- bond scission in Rh(CH2CHCH2)3* to give Rh(CH2CHCH2)2* and CH2CHCH2* on Rh(211) with a pre-existing CO adlayer of density 7.3 nm⁻², A = 1.78 nm²: optB88-vdW//rev-vdW-DF2 (remark: the same calculation in rev-vdW-DF2 missed its lab check on clean surfaces' barriers; an adsorbed state may be short-lived) activation barrier from the adsorbed reactant 0.02 eV
- the reaction Ru(Me-amd)2(CO)2* → Ru(Me-amd)2(CO)* + CO* on Ru(10-15) precovered with 5.9 CH3 per nm², 1.69 nm² cell, Me-amd: N,N'-dimethylacetamidinate: r2SCAN+rVV10//rev-vdW-DF2 (remark: the same calculation in rev-vdW-DF2 missed its lab check on clean surfaces' barriers; the layer rearranges into a higher form than its reference, and a lower one may exist; the saddle has no imaginary mode on a rigid slab; the search may have missed a lower arrangement of the layer) activation barrier from the adsorbed reactant 0.54 eV
- the reaction Mo((CH3)3CN)2(N(CH3)2)2* → Mo((CH3)3CN)2(CH3NCH2)(N(CH3)2)* + H* on Mo(321) precovered with 5.4 CO per nm², 1.67 nm² cell: rev-vdW-DF2 (remark: this method missed its lab check on clean surfaces' barriers; the barrier may be far too high, as the path may not begin at the reactant's lowest pose) activation barrier from the adsorbed reactant 0.97 eV, energy of the transition state relative to the gas-phase reactant -2.32 eV
- the reaction Ir(MeCp)(cod)* → Ir(cod)* + (MeCp)* on Ir(211) precovered with 5.5 H per nm², 1.82 nm² cell, cod: 1,5-cyclooctadiene: r2SCAN+rVV10//rev-vdW-DF2 (remark: the same calculation in rev-vdW-DF2 missed its lab check on clean surfaces' barriers; an adsorbate's ring lies on the surface, and has nearly left its metal; the top lies below the separated reactants or products) activation barrier from the adsorbed reactant -0.01 eV
- splitting of CH2CHCH* into C2H2* and CH2* on the NiAl(100) surface with aluminum as the outermost layer: r2SCAN+rVV10//rev-vdW-DF2 (remark: the same calculation in rev-vdW-DF2 missed its lab check) activation barrier from the adsorbed reactant 1.20 eV
- reaction SiH3N(CH3)2* → N(CH3)2* + SiH3* on Co/Si-terminated CoSi(100) precovered with 1.9 (EtCp) per nm², A = 1.56 nm²: RPBE//rev-vdW-DF2 (remark: an adsorbed state may be short-lived; it may split as it lands; only an estimate, as no saddle converged) activation barrier from the adsorbed reactant 0.60 eV
- reaction Cu(hfac)(vtms)* → Cu(vtms)* + hfac* on Al-terminated θ-CuAl2(001) precovered with 13.7 H per nm², 1.83 nm² cell, hfac: hexafluoroacetylacetonate, vtms: vinyltrimethylsilane, SiC5H12: optB88-vdW//rev-vdW-DF2 (remark: the same calculation in rev-vdW-DF2 missed its lab check on clean surfaces' barriers; the surface itself rearranges; the layer rearranges into a higher form than its reference, and a lower one may exist; it may split as it lands; may include a further rebuilding of the surface) activation barrier from the adsorbed reactant 0.02 eV